compound, space group, functional, result
tetragonal SrRhZnSn2, P4/nmm, r2SCAN, states at Fermi level with spin-orbit coupling 0.41 per eV per atom
triclinic Nb4Rh5Ir, P-1, r2SCAN, permittivity at 633 nm (ε1) 1.7; permittivity at 633 nm (ε2) 33
orthorhombic Ba3Pd4Sn4, Immm, r2SCAN, colour CIELAB (L*) 81; colour CIELAB (a*) -3; colour CIELAB (b*) 16; colour CIELAB (C*) 16
monoclinic In2Cr2TiS6, C2/m, r2SCAN, formation energy -0.98 eV/atom
trigonal RbNiAsBr6, P312, r²SCAN+U+rVV10, energy above hull 72 meV/atom; density 3.91 g/cm³
monoclinic FePa2S6, P21/c, r2SCAN, net magnetic moment 0.00 μB/atom
tetragonal Sr3YZn4, P4/mmm, r2SCAN, bulk modulus 34 GPa
NaAg2Cl5, Cmcm, r²SCAN+rVV10, calculated band gap 0.31 eV
monoclinic Ti2Ta2C3, C2/m, r2SCAN, field gradient Vzz (Ti) 1.81 ×10²¹ V/m²; field gradient's asymmetry (Ti) 0.29; quadrupole coupling size (Ti) 10.8 MHz; highest NQR line (Ti) 2.30 MHz; field gradient Vzz (Ta) -23.8 ×10²¹ V/m²; field gradient's asymmetry (Ta) 0.17
monoclinic Ta2Rh4Zn3, C2/m, r2SCAN, bulk modulus 208 GPa
tetragonal Zr8Ru3Zn, P4/mmm, r2SCAN, bulk modulus 132 GPa
monoclinic CoRhSe4, P2/m, r²SCAN+rVV10, mean Bader charge (Co) 0.53 e; mean Bader charge (Rh) 0.29 e; mean Bader charge (Se) -0.21 e
orthorhombic Mg2Cu4Al3, Cmce, r2SCAN, colour CIELAB (L*) 81; colour CIELAB (a*) 8; colour CIELAB (b*) -6; colour CIELAB (C*) 10
Sr12Ag6In, Im-3, r2SCAN, unscreened plasma energy of free electrons 1.76 eV; lowest plasmon 4.60 eV; width of clear window above plasmon 0.00 eV; plasmonic quality −ε1/ε2 at 633 nm 0.50; sunlight absorbed by an opaque piece 38 %; daylight through a 10 nm film 42 %
BaZn2As2, P-3m1, r2SCAN, quadrupole coupling size (Zn) 1.22 MHz; highest NQR line (Zn) 0.367 MHz; field gradient Vzz (As) -3.68 ×10²¹ V/m²; field gradient's asymmetry (As) 0.00; quadrupole coupling size (As) 27.7 MHz; highest NQR line (As) 13.8 MHz
triclinic Na4WO5, P-1, r2SCAN, "electrons per atom (filled shells, W 5d) 3.1; band centre from the valence band top (filled shells, W 5d) -3.81 eV; electrons per atom (filled shells, O 2p) 5.1; band centre from the valence band top (filled shells, O 2p) -1.77 eV"
tetragonal Zr5SbAs2, I4/mcm, r2SCAN, mean Bader charge (Zr) 1.05 e; mean Bader charge (Sb) -1.85 e; mean Bader charge (As) -1.71 e
rhombohedral Nb2VMo2, R-3m, r2SCAN, states at the Fermi level 0.71 per eV per atom
monoclinic Au5In6, C2/m, r2SCAN, "electrons per atom (filled shells, Au 5d) 9.6; band centre from the Fermi level (filled shells, Au 5d) -4.86 eV; electrons per atom (filled shells, In 5s) 1.4; band centre from the Fermi level (filled shells, In 5s) -5.04 eV; electrons per atom (filled shells, In 5p) 1.8; band centre from the Fermi level (filled shells, In 5p) -3.55 eV"
monoclinic SrMn3O6, Cc, r²SCAN+U shifted to the HSE06 gap, refractive index at long wavelengths 2.32; electronic permittivity 5.37; refractive index at 589 nm 2.61; birefringence at long wavelengths 0.282; birefringence at 589 nm 0.544; onset of direct absorption at 1 per μm 2.28 eV
tetragonal Ca2IrIn8, P4/mmm, r2SCAN, shear modulus 32.6 GPa; Young's modulus 82.1 GPa; Poisson ratio 0.26; density 7.44 g/cm³; hydrostatic bulk modulus 56.7 GPa; universal anisotropy index 0.09
monoclinic Sr2Pt2Sn, C2/c, r2SCAN, elastic constant (C11) 118 GPa; elastic constant (C12) 47.7 GPa; elastic constant (C13) 56.9 GPa; elastic constant (C22) 101 GPa; elastic constant (C23) 50.9 GPa; elastic constant (C33) 116 GPa
tetragonal Y2MgCo5B2, P4/mbm, r2SCAN, resistivity times mean free path along worst axis 29.1 ×10⁻¹⁶ Ω m²; spin polarisation of current 8 %
triclinic Li2CuPuCl8, P-1, r²SCAN+rVV10, net magnetic moment 0.00 μB/atom
YIrGa4Al, P4/mmm, r2SCAN, states at the Fermi level per eV per atom of its element (Y 4d) 0.30; states at the Fermi level per eV per atom of its element (Ir 5d) 0.30; states at the Fermi level per eV per atom of its element (Ga 4s) 0.045; states at the Fermi level per eV per atom of its element (Ga 4p) 0.19; states at the Fermi level per eV per atom of its element (Al 3p) 0.20
hexagonal SrY3Ru, P63/mmc, r2SCAN, "electrons per atom (filled shells, Y 4d) 2.0; band centre from the Fermi level (filled shells, Y 4d) -1.38 eV; electrons per atom (filled shells, Ru 4d) 7.5; band centre from the Fermi level (filled shells, Ru 4d) -2.22 eV"
triclinic SrFeF6, P-1, r²SCAN+U, mean spins with what they induce (Fe) 4 μB
rhombohedral La3Ag2Ga7, R-3m, r2SCAN, mean Bader basin volume (La) 23.1 Å³; mean Bader basin volume (Ag) 20.3 Å³; mean Bader basin volume (Ga) 19.7 Å³
cubic Mn7Fe, Fm-3m, r2SCAN, net magnetic moment 1.37 μB/atom
orthorhombic LaPt2CuGa2, Cmmm, r2SCAN, width of hyperbolic range 0.00 eV; mean interband ε2 from 800 to 2500 nm 34
tetragonal ordered Hf0.5Zr4.5Al, P4/mmm, r2SCAN, reflectance (450 nm) 54 %; reflectance (550 nm) 58 %; reflectance (633 nm) 60 %; reflectance (650 nm) 60 %
monoclinic K2GeSeS2, C2/m, r²SCAN+rVV10, electron mass (along b) 0.70 m_e; electron mass (at 11° from the normal to the ab plane) 0.83 m_e; electron mass (at 11° from a) 2.1 m_e